First-principles data

Calculations on CdSn2Te3 (P-3m1, no. 164) with r²SCAN yield a lattice parameter along the a axis of 4.461 Å and a unit-cell edge length c of 10.77 Å.
Calculations on Si substituting for P (next to 3 Ga and 1 In) in InGa2P2As (P3m1) (12.5% Si) with GGA-PBEsol yield a lattice parameter along the a axis of 3.997 Å, a unit-cell edge length c of 9.884 Å, an average nearest-neighbor distance at the 4-coordinate dopant site of 2.439 Å and a ΔV_atom/V_atom of 0.462 %.
With GGA-PBEsol, we obtain for Cl substituting for O (next to 3 Mg and 3 Zn) in MgZnO2 (C2/m) (1 in 16) a lattice parameter along the a axis of 10.16 Å, a cell length b of 3.059 Å, a unit-cell edge length c of 5.300 Å, an average nearest-neighbor distance at the 6-coordinate dopant site of 2.401 Å and a ΔV_atom/V_atom of 6.166 %.
With r²SCAN, we obtain for beta-cristobalite silica (I-42d, no. 122) a lattice parameter along the a axis of 4.963 Å, a unit-cell edge length c of 7.324 Å, a density ρ of 2.212 g/cm3, a mean nearest-neighbour (NN) spacing of 1.613 Å and a minimum distance between any two atoms of 1.613 Å. In experiments on it, a = 5.07, c = 7.17 Å (β-cristobalite). In experiments on SiO2 (hexagonal quartz-like), the density is 2.65 g/cm³.
With GGA-PBE, we obtain for TiTaS2 (Imm2, no. 44) a lattice parameter along the a axis of 3.274 Å, a cell length b of 6.533 Å, a unit-cell edge length c of 5.682 Å, a density ρ of 8.005 g/cm3, a mean nearest-neighbour (NN) spacing of 2.496 Å and a minimum distance between any two atoms of 2.495 Å.
With GGA-PBE, we obtain for α-arsenic telluride (C2/m, no. 12) a lattice parameter along the a axis of 14.86 Å, a cell length b of 4.063 Å, a unit-cell edge length c of 10.09 Å, a density ρ of 5.840 g/cm3, a mean nearest-neighbour (NN) spacing of 2.739 Å and an angle between the a and c axes of the conventional cell of 95.83 degrees. Experiment gives As2Te3 (C2/m) a = 14.4 Å (300 K, on the paper's own axes) and a density of 6.25 g/cm³ (monoclinic).
Calculations on a gallium-for-germanium substitution (GaGe) (next to 4 Ge) in ordered Sn0.2Ge0.4Si0.4 (R3m, no. 160) (8.33% Ga-doped) with GGA-PBE yield a lattice parameter along the a axis of 4.095 Å, a unit-cell edge length c of 50.80 Å, an average nearest-neighbor distance at the 4-coordinate dopant site of 2.474 Å and a ΔV_atom/V_atom of -0.210 %.
With GGA-PBE, we obtain for NiSbTe4 (P2/m, no. 10) a lattice parameter along the a axis of 5.452 Å, a cell length b of 4.060 Å and a unit-cell edge length c of 7.462 Å.
With r²SCAN, we obtain for Al3PAs2 (P3m1) a lattice parameter along the a axis of 3.967 Å, a unit-cell edge length c of 9.718 Å, a density ρ of 3.281 g/cm3, a mean nearest-neighbour (NN) spacing of 2.413 Å and a minimum distance between any two atoms of 2.375 Å.
Calculations on ZnBi (Pbca) with GGA-PBEsol yield a lattice parameter along the a axis of 6.378 Å, a cell length b of 7.946 Å, a unit-cell edge length c of 8.294 Å, a density ρ of 8.670 g/cm3, a mean nearest-neighbour (NN) spacing of 2.686 Å and a minimum distance between any two atoms of 2.642 Å.
Calculations on ZrTa6C7 (R-3m, no. 166) with GGA-PBEsol yield a lattice parameter along the a axis of 3.160 Å and a unit-cell edge length c of 54.22 Å.
With r²SCAN, we obtain for a tin-for-tungsten substitution (Sn(W)) (site 1 of 2) in VW2N3 (Amm2, no. 38) (10% Sn-doped) a lattice parameter along the a axis of 2.830 Å, a cell length b of 2.843 Å, a unit-cell edge length c of 14.72 Å, an average nearest-neighbor distance at the 6-coordinate dopant site of 2.309 Å and a ΔV_atom/V_atom of 2.123 %.